GGA-PBEsol run on tetragonal Sc3Rh2Ag (space group P4/mmm) finished: phonon contribution to the basal-plane electrical resistivity at 300 K = 14.63 uOhm cm, ρc (phonon-limited, 300 K) = 10.63 uOhm cm, e-ph coupling constant = 0.247, mean free path of electrons at 300 K = 10.08 nm